{"compound": "tetragonal FePd4Ni4", "space_group": "I4/mmm", "system": "(110) biaxial strain, ε = +1.5%", "method": "r2SCAN", "computed electronic band gap [eV]": 0.00}
{"compound": "WCo4Rh4", "space_group": "Cm", "system": "+2% biaxial strain in the (100) plane, other dimensions held", "method": "r2SCAN", "computed electronic band gap [eV]": 0.00}